Simulation summary

We ran r²SCAN+rVV10 on FrLiAt2 (P4/nmm, tetragonal) and found that its mean Bader basin volume V_Bader of Fr is 46.9 Å^3, its mean Bader basin volume V_Bader of Li is 4.3 Å^3 and its mean Bader basin volume V_Bader of At is 62.3 Å^3.

We ran DFT (r2SCAN) on LiThPt2Ga2 (P-3m1, trigonal) and found that its mean Bader basin volume V_Bader of Li is 3.3 Å^3, its mean Bader basin volume V_Bader of Th is 21.8 Å^3, its mean Bader basin volume V_Bader of Pt is 27.0 Å^3 and its mean Bader basin volume V_Bader of Ga is 15.6 Å^3.

When Ba2IrPt3Sb4 (P-4m2) is calculated with DFT (r2SCAN), the mean Bader basin volume V_Bader of Ba is 25.0 Å^3, the mean Bader basin volume V_Bader of Ir is 24.7 Å^3, the mean Bader basin volume V_Bader of Pt is 25.2 Å^3 and the mean Bader basin volume V_Bader of Sb is 22.7 Å^3.

We ran DFT (r2SCAN) on WIr3 (Pmmn, orthorhombic) and found that its mean Bader basin volume V_Bader of W is 12.0 Å^3 and its mean Bader basin volume V_Bader of Ir is 15.3 Å^3.